Simulation summary

| Crystal | Case | Functional | Remark | Result |
|---|---|---|---|---|
| clean ruthenium (0001) versus OH-terminated amorphous SiO2 (4.1 OH/nm²) | initial uptake of (2,4-dimethylpentadienyl)(ethylcyclopentadienyl)ruthenium after the inhibitor acetylacetone (enol) (100 Pa; a full layer wherever it stays), at 10 Pa precursor | transition-state theory on rev-vdW-DF2//r2SCAN+rVV10 (no better than guessing on published processes) | this method missed its lab check on sticking probabilities; first steps on ideal surfaces, not a film's selectivity; one patch of a glass that a learned potential made; the limits are for a further step that takes 1 s or no time; the slab has a lower form; this approach missed its lab check on selectivity; uptake on Ru(0001) may be too high; uptake on SiO2 is rough | lower limit of log10 of the uptake rate on Ru(0001) over that on SiO2 (150 °C) -12.8; upper limit of log10 of the uptake rate on Ru(0001) over that on SiO2 (150 °C) -3.4 |
| gas-phase dissociative ionization e⁻ + nPrCOOH → CH3CH2CHC(O)OH⁺ (rearranged) + H + 2 e⁻ | parent molecule: butyric acid | CCSD(T)//ωB97X-D3(BJ) | - | thermochemical threshold energy at 0 K 10.70 eV |